Computed values

cubic RuRhAl2 [Fm-3m], neutral Al-on-Rh antisite (Al_Rh), periodic cell with 32 atoms; LAK (remark: doubtful); density of states within about 0.4 eV of the Fermi energy: 0.224 states/eV per atom
Mg6InAl [P4/mmm], neutral In vacancy, 32-atom cell; r2SCAN; density of states within about 0.4 eV of the Fermi energy: 0.372 states/eV per atom
monoclinic Sn3SiGe4 [Cm], neutral Sn vacancy (V_Sn) (site 1 of 6), periodic cell with 48 atoms; HSE06 (remark: doubtful: a label or description may not fit the structure that was computed); density of states within about 0.4 eV of the Fermi energy: 0.111 states/eV per atom
tetragonal V5B2P [I4/mcm], neutral H interstitial (H_i), periodic cell with 32 atoms; r2SCAN; density of states within about 0.4 eV of the Fermi energy: 0.354 states/eV per atom
1T-platinum ditelluride, Pt-site Hf (Hf_Pt), 1/9 substitution; HSE06; density of states within about 0.4 eV of the Fermi energy: 0.276 states/eV per atom
rocksalt hafnium(III) nitride, Hf-site Ag (Ag_Hf), 1/27 substitution; r2SCAN+SOC (remark: doubtful); density of states within about 0.4 eV of the Fermi energy: 0.255 states/eV per atom
tetragonal Ca2MgPd4Sb3 [P-4m2]; optB88-vdW; density of states within about 0.4 eV of the Fermi energy: 0.482 states/eV per atom
orthorhombic Ti5In3 [Cmmm]; r2SCAN; density of states within about 0.4 eV of the Fermi energy: 1.128 states/eV per atom
orthorhombic Zn8S3O2SeTe2 [Pmm2]; WC; density of states within about 0.4 eV of the Fermi energy: 0.119 states/eV per atom
rhombohedral Ca2LaAl9 [R-3m], La-site Ba (Ba_La), 1/4 substitution; HSEsol; density of states within about 0.4 eV of the Fermi energy: 0.371 states/eV per atom
trigonal ZrTi4NbN6 [P3m1], neutral Zr-on-Nb antisite (Zr_Nb), periodic cell with 48 atoms; PBEsol (remark: doubtful: the cells may differ in a second way, such as a distortion that only some of them made, so their differences needn't come from the stated change); density of states within about 0.4 eV of the Fermi energy: 0.396 states/eV per atom
TiMo2SiC4 [P3m1]; r2SCAN; density of states within about 0.4 eV of the Fermi energy: 0.273 states/eV per atom